Computed values

At the PBEsol level, monoclinic Ca4 O8 Pb1 Sn1 (space group #10) (remark: doubtful: it includes the strain energy of another functional's geometry) shows a formation enthalpy of -2.39 eV atom⁻¹.
At the PBE level, a thin (100)-oriented layer of ordered AlP0.6As0.4 (film thickness ~8 Å, {110}-oriented with respect to the parent cubic axes, N in place of the outermost As) shows an ionization potential of 5.17 eV.
According to PBE, orthorhombic ordered In0.5Ga0.5N (space group #31) has a length of lattice vector a of 3.387 Å, a b of 5.946 Å, a lattice parameter c of 5.480 Å, a ρ_calc of 6.398 g cm⁻³, a ⟨dNN⟩ of 2.014 Å and a min. internuclear distance of 1.949 Å.
According to SevenNet-0 (machine-learned potential), tetragonal Al5 As2 N3 (space group #119) (remark: doubtful: it relaxed to a cell whose proportions differ from the given one's by over 8%) has an average volume per atom of 14.7 Å³/atom.
At the PET-OMat-S (machine-learned potential) level, tetragonal ordered AgI0.5Br0.5 (space group #129) shows a formation enthalpy of -0.36 eV atom⁻¹.
According to HSE06@PBE, the (10-10) surface plane of gallium nitride (GaN) (11.0-Å-thick slab) has a calculated smallest direct gap of 2.841 eV. Measurements on bulk GaN (hexagonal, P63mc) find a band gap of 3.45 eV.
At the PBEsol level, orthorhombic ordered CuHg0.5Zn0.5 (space group #47) shows a length of lattice vector a of 2.981 Å, a b of 3.018 Å, a lattice parameter c of 6.224 Å, a ρ_calc of 11.65 g cm⁻³, a ⟨dNN⟩ of 2.572 Å and a min. internuclear distance of 2.508 Å.
According to PBE+D3(BJ), the (10-10) surface of 4H-SiC (space group P63mc) (8.0 Å film, hydrogen-capped) has a calculated band-gap energy of 2.75 eV. Experimentally, bulk SiC (4H, P63mc) has a band gap of 3.2 eV (300 K).
According to PBE, the (110) surface of Heusler LiAg2Sn (space group Fm-3m) (9.3 Å film) has a DOS near EF (about ±0.2 eV) of 0.285 states/eV per atom.
At the r2SCAN level, a thin (110)-oriented layer of aluminum nitride (AlN) (approximately 11 Å thick, with In on the outermost Al sites) shows an ionization potential of 4.62 eV.
According to PBEsol, a neutral N interstitial defect in fluorite-type cobalt disilicide (supercell size: 24 atoms) has a maximum atomic displacement in the host lattice of 0.341 Å.
According to r2SCAN, the (11-20) surface plane of trigonal In1 N3 Sc1 Y1 (space group #156) (5.0-Å-thick slab) (remark: doubtful: it includes the strain energy of another functional's geometry) has a surface energy per unit area of 2.44 J m⁻².
At the PBE level, the (100) surface plane of monoclinic Co4 Fe1 (space group #12) (10.7-Å-thick slab) shows a DOS near EF (about ±0.2 eV) of 0.965 states/eV per atom, a spin polarisation in the vicinity of the Fermi level of -67.48 % and a highest spin magnetic moment among all atomic sites of 2.701 μ_B.
According to vdW-DF, MnNi4 (space group I4/mmm) (remark: doubtful) has a DOS near EF (about ±0.2 eV) of 1.738 states/eV per atom.
According to r2SCAN, the (11-20) surface plane of trigonal Ca1 O2 Te1 Ti1 (space group #156) (7.3-Å-thick slab) has an ionization potential of 4.31 eV.
At the PBEsol level, Cd2SeTe (space group P3m1) shows a length of lattice vector a of 4.433 Å, a lattice parameter c of 7.256 Å, a ρ_calc of 5.800 g cm⁻³, a ⟨dNN⟩ of 2.675 Å and a min. internuclear distance of 2.630 Å.